Calculated properties

Q: What does r2SCAN give for an O atom (bonded to 2 In and 2 Zn; 3.28 Å from the defect) at interstitial H (charge +1; as a hydroxyl; nearest metals Zn at 2.4 Å, In at 2.5 Å, Zn at 2.8 Å, Zn at 2.9 Å and Ga at 3.2 Å) in low-density amorphous InGaZnO4 (4.75 g/cm³) (remark: not checked against measurements; a learned potential made the glass; includes a lasting rearrangement of the glass; without the cell's charged background, about 0.2 eV higher per unit of positive charge; with the core hole its sign may differ)?
A: The initial-state contribution to the O 1s binding energy shift from the average over O atoms in the defect-free film is 0.23 eV and the ΔEB(O 1s, initial state) with respect to the same site in the defect-free cell is 0.25 eV.